Compound & Symmetry & Case & Functional & Result \\
\hline
rhombohedral IrPd & R-3m & (11-20)-oriented surface, film 6.8 angstroms in thickness & DFT-PBEsol & density of electronic states g(E) within roughly 0.2 eV on either side of the Fermi level 1.760 states/eV per atom \\
α-GeSe & Pnma & sheet, 4 layers & rev-vdW-DF2 & cleaving energy 0.5 J/m2 \\